Simulation summary

electron-induced dipolar dissociation of gaseous CF3 into F⁻ and CF2⁺ by B2GP-PLYP-D3(BJ)//ωB97X-D3(BJ) (remark: not checked against measurements) → reaction threshold energy from thermochemistry at 0 K 11.56 eV
gas-phase dissociative electron attachment e⁻ + Co(EtCp)H → CoH⁻ + EtCp by ωB97M-V//ωB97X-D3(BJ) (remark: not checked against measurements; a ground state's spin is unsure) → reaction threshold energy from thermochemistry at 0 K 2.64 eV